Simulation summary

RhCu$_3$Al$_6$ (#156) / PBEsol / elastic tensor component C$_{33}$ 301.4 GPa / elastic tensor component C$_{44}$ 74.95 GPa / Hill-averaged Poisson ratio 0.236 / longitudinal sound speed in the polycrystalline material 6.713 km/s / transverse sound velocity v$_t$ of the polycrystalline aggregate 3.945 km/s / θ$_D$ from the mean sound velocity 531.2 K
KNaTa2O6 (Amm2) / PBEsol / enthalpy of formation -2.74 eV/atom
hcp Nb (P63/mmc) / r2SCAN / D$_{calc}$ 8.337 g cm⁻³ / average nearest-neighbor distance 2.857 Å / a-axis length 2.857 Å / c-axis lattice parameter 5.235 Å / average of the 12 shortest interatomic distances from the Nb site 2.976 Å [measured: Nb (Im-3m): density 8.58 g/cm³ (298 K, from structural data)]
W$_2$Ru$_7$Co$_3$ (#6) / PBEsol / total magnetic moment per atom 0.03 μB per atom